Simulation summary

formula & symmetry & system & method & remark & isotropic ¹⁷O HFCC [MHz] & ¹⁷O dipolar hyperfine coupling T (A∥ = a_iso + 2T) [MHz] & e²qQ/h for ¹⁷O [MHz] & ∫(ρ↑ − ρ↓) dV over the atom's Voronoi cell [electrons] \\
\hline
polar orthorhombic hafnium oxide & Pca21 & Y dopant on a Hf site (Y_Hf), charge +1, spin 1, about C1 symmetry, nucleus: O with 3 Hf at 2.06 to 2.30 Å and 1 O at 2.32 Å, 2.81 Å from the atom with the most spin & PBEsol on HSE06 geometries & a lower, rearranged state exists; the defect's images may have set the spin's place; the electron may be partly the host's own & -13.2 & -25.9 & -5.09 & 0.341 \\